InCl2Br (C2/m) was studied in HSE06+D3, where its average bond length from In to its 6 closest atoms equals 2.582 angstrom.
AlInO₈Os₂ (P1̄) was studied in PBEsol, where its average bond length from In to its 6 closest atoms equals 2.143 angstrom.
Cl₆Fr₂InTl₃ (Amm2) was studied in r²SCAN (remark: doubtful: the cells may differ in a second way, such as a distortion that only some of them made, so their differences needn't come from the stated change), where its average bond length from In to its 6 closest atoms equals 3.394 angstrom.
Within r²SCAN, Cl₆Fr₂In₃Tl (Amm2) (remark: doubtful: the cells may differ in a second way, such as a distortion that only some of them made, so their differences needn't come from the stated change) is found to have an average bond length from In to its 6 closest atoms of 3.347 angstrom.
Within HSE06, wolframite indium niobate is found to have an average bond length from In to its 6 closest atoms of 2.171 angstrom.
Cu₂GaInO₁₆W₄ (C2) was studied in HSE06, where its average bond length from In to its 6 closest atoms equals 2.143 angstrom and its average bond length from Ga to its 6 closest atoms equals 2.015 angstrom.
GaIn₂P₃Y₆ (C2/m) was studied in PBEsol, where its average bond length from In to its 6 closest atoms equals 3.159 angstrom and its average bond length from Ga to its 6 closest atoms equals 3.120 angstrom.
Within HSE06, Ag₂GeIn₂O₆ (C2/m) is found to have an average bond length from In to its 6 closest atoms of 2.176 angstrom.
Within r²SCAN, GaIn₂S₃Sc₆ (C2/m) is found to have an average bond length from In to its 6 closest atoms of 3.009 angstrom and an average bond length from Ga to its 6 closest atoms of 2.967 angstrom.
AuCu₄InSn₂ (Pmm2) was studied in r²SCAN, where its average bond length from In to its 6 closest atoms equals 2.693 angstrom.
indium disilicate (In₂Si₂O₇) (C2/m) was studied in HSE06, where its average bond length from In to its 6 closest atoms equals 2.174 angstrom.
At₃In (C2/m) was studied in r2SCAN+D3(BJ), where its average bond length from In to its 6 closest atoms equals 3.030 angstrom.